DFT results

| Compound | Case | Functional | Remark | Result |
|---|---|---|---|---|
| amorphous In-Ga-Zn oxide (In:Ga:Zn = 5:1:6) | Zn atom (bonded to 5 O; 3.92 Å from the defect) at an O vacancy holding one H (charge +1; as H on metal; the missing O was bonded to 1 In, 1 Ga and 2 Zn; nearest metals Ga at 1.8 Å, Zn at 2.0 Å, In at 2.1 Å, Zn at 2.7 Å and Zn at 3.0 Å) | r2SCAN | such values missed their lab check; a learned potential made the glass | ⁶⁷Zn quadrupole coupling constant (C_Q) 21.7 MHz; EFG asymmetry parameter η 0.76 |
| amorphous gallium zinc oxide with an atomic Ga:Zn ratio of 1:2 | Zn atom (bonded to 4 O; 3.73 Å from the defect) at an O vacancy holding one H (charge -1; as H on metal; the missing O was bonded to 1 Ga and 3 Zn; nearest metals Zn at 1.5 Å, Zn at 1.6 Å, Zn at 1.8 Å, Zn at 2.0 Å and Zn at 3.3 Å) | HSE06 on r²SCAN geometries | such values missed their lab check; a learned potential made the glass; metals trap two of the electrons, and in HSE06 such forms are almost never as stable as charge +1 | ⁶⁷Zn quadrupole coupling constant (C_Q) 12.3 MHz |
| amorphous oxide with a metal composition of In:Ga:Zn = 1:3:6 | Zn atom (bonded to 5 O at 1.96 to 2.35 Å), defect-free, melt-quenched sample 2 | LAK on r²SCAN geometries | such values missed their lab check; a learned potential made the glass; the sign means little, as η is near 1 | ⁶⁷Zn quadrupole coupling constant (C_Q) -17.2 MHz |
| amorphous InGaZnO4 (cooled at 3 K/ps) | Zn atom (bonded to 4 O; 2.71 Å from the defect) at an O vacancy (charge +2; the missing O was bonded to 1 Ga and 2 Zn; nearest metals Ga at 2.0 Å, Zn at 2.1 Å, Zn at 2.7 Å, Ga at 3.1 Å and Ga at 3.1 Å) | HSE06 on r²SCAN geometries | such values missed their lab check; a learned potential made the glass; the structure isn't a minimum in HSE06; includes a lasting rearrangement of the glass | ⁶⁷Zn quadrupole coupling constant (C_Q) 33.6 MHz |
| amorphous indium zinc oxide with an atomic In:Zn ratio of 2:1 | Zn atom (with a share of the trapped electrons; neighbours O at 1.98, 2.00 and 2.09 Å; nearest metal In at 2.58 Å; 1.82 Å from the defect) at an O vacancy (charge 0; the missing O was bonded to 3 In and 1 Zn; nearest metals In at 1.7 Å, Zn at 1.8 Å, In at 2.2 Å, In at 3.0 Å and In at 3.3 Å) | HSE06 on r²SCAN geometries | such values missed their lab check; a learned potential made the glass; it may ionize in a larger cell | ⁶⁷Zn quadrupole coupling constant (C_Q) -21.7 MHz; EFG asymmetry parameter η 0.08 |
| amorphous indium zinc oxide with an atomic In:Zn ratio of 1:5 | Zn atom (bonded to 4 O at 1.96 to 2.04 Å), defect-free, melt-quenched sample 1 | r2SCAN | such values missed their lab check; a learned potential made the glass | ⁶⁷Zn quadrupole coupling constant (C_Q) 25.3 MHz; EFG asymmetry parameter η 0.44 |
| amorphous oxide with a metal composition of In:Ga:Zn = 1:1:2 | Zn atom (neighbours O at 1.93, 1.93 and 2.06 Å; H at 1.71 Å; nearest metal Zn at 2.97 Å; 1.71 Å from the defect) at interstitial H (charge -1; as H on metal; nearest metals Zn at 1.7 Å, In at 1.9 Å, Zn at 3.2 Å, Ga at 3.3 Å and Ga at 3.3 Å) | HSE06 on r²SCAN geometries | such values missed their lab check; a learned potential made the glass; usually not the lowest form at this charge; the sign means little, as η is near 1 | ⁶⁷Zn quadrupole coupling constant (C_Q) -21.4 MHz; EFG asymmetry parameter η 0.89 |
| amorphous In-Ga-Zn oxide (In:Ga:Zn = 2:1:2) | Zn atom (bonded to 4 O; 3.68 Å from the defect) at an O vacancy (charge 0; the missing O was bonded to 1 In, 1 Ga and 1 Zn; nearest metals Ga at 1.5 Å, Zn at 1.6 Å, In at 2.2 Å, Zn at 3.3 Å and Zn at 3.4 Å) | LAK on r²SCAN geometries | such values missed their lab check; a learned potential made the glass | ⁶⁷Zn quadrupole coupling constant (C_Q) -21.0 MHz |
| amorphous oxide with a metal composition of In:Ga:Zn = 4:2:3 | Zn atom (bonded to 4 O; 2.90 Å from the defect) at interstitial H (charge -1; as a hydroxyl; nearest metals Zn at 2.5 Å, In at 2.5 Å, In at 2.5 Å, In at 2.7 Å and Zn at 2.9 Å) | HSE06 on r²SCAN geometries | such values missed their lab check; a learned potential made the glass; it may ionize in a larger cell; metals trap two of the electrons, and in HSE06 such forms are almost never as stable as charge +1; the sign means little, as η is near 1 | ⁶⁷Zn quadrupole coupling constant (C_Q) -12.3 MHz |
| amorphous gallium zinc oxide with an atomic Ga:Zn ratio of 1:5 | Zn atom (bonded to 4 O at 1.93 to 2.08 Å), defect-free, melt-quenched sample 2 | HSE06 on r²SCAN geometries | such values missed their lab check; a learned potential made the glass | ⁶⁷Zn quadrupole coupling constant (C_Q) 18.9 MHz |
| amorphous indium zinc oxide with an atomic In:Zn ratio of 1:3 | Zn atom (bonded to 4 O; 3.64 Å from the defect) at an O vacancy (charge 0; the missing O was bonded to 2 In and 2 Zn; nearest metals In at 1.4 Å, Zn at 2.1 Å, In at 2.7 Å, Zn at 3.2 Å and Zn at 3.3 Å) | HSE06 on r²SCAN geometries | such values missed their lab check; a learned potential made the glass; includes a lasting rearrangement of the glass | ⁶⁷Zn quadrupole coupling constant (C_Q) -25.8 MHz |
| amorphous oxide with a metal composition of In:Ga:Zn = 1:1:4 | Zn atom (bonded to 4 O; to 5 O without the defect; 2.70 Å from the defect) at an O vacancy (charge +2; the missing O was bonded to 1 In and 3 Zn; nearest metals In at 1.6 Å, Zn at 2.5 Å, Zn at 2.5 Å, Zn at 2.7 Å and Ga at 3.0 Å) | LAK on r²SCAN geometries | such values missed their lab check; a learned potential made the glass | ⁶⁷Zn quadrupole coupling constant (C_Q) 24.4 MHz |
| amorphous oxide with a metal composition of In:Ga:Zn = 1:3:2 | Zn atom (bonded to 3 O at 1.87 to 1.95 Å), defect-free, melt-quenched sample 3 | r²SCAN with semicore states | such values missed their lab check; a learned potential made the glass | ⁶⁷Zn quadrupole coupling constant (C_Q) 46.7 MHz |
| amorphous indium zinc oxide with an atomic In:Zn ratio of 1:1 | Zn atom (bonded to 3 O; to 4 O without the defect; 1.69 Å from the defect) at an O vacancy (charge 0; the missing O was bonded to 1 In and 3 Zn; nearest metals In at 1.7 Å, Zn at 1.7 Å, Zn at 1.7 Å, Zn at 2.6 Å and Zn at 3.3 Å) | r2SCAN | such values missed their lab check; a learned potential made the glass | ⁶⁷Zn quadrupole coupling constant (C_Q) -21.7 MHz; EFG asymmetry parameter η 0.50 |
| amorphous In-Ga-Zn oxide (In:Ga:Zn = 3:1:2) | Zn atom (bonded to 4 O at 1.90 to 2.03 Å), defect-free, quenched sample 1 | HSE06 on r²SCAN geometries | such values missed their lab check; a learned potential made the glass | ⁶⁷Zn quadrupole coupling constant (C_Q) 35.1 MHz |
| amorphous oxide with a metal composition of In:Ga:Zn = 10:1:1 | Zn atom (bonded to 5 O; 3.46 Å from the defect) at interstitial H (charge -1; as H on metal; nearest metals In at 1.8 Å, In at 1.9 Å, Ga at 3.1 Å, Ga at 3.3 Å and In at 3.3 Å) | LAK on r²SCAN geometries | such values missed their lab check; a learned potential made the glass; usually not the lowest form at this charge; includes a lasting rearrangement of the glass | ⁶⁷Zn quadrupole coupling constant (C_Q) 14.3 MHz |